DFT results

compound  case  theory  remark  energy relative to the wurtzite phase [meV per formula unit]
ZnO, layered hexagonal, buckling suppressed by constraint, Ge dopant on 4.17% and compensating V_cation on 4.17% of cation sites  fully relaxed Zn44Ge2O48 supercell, one special quasi-random structure  LDA  not checked against measurements  90.0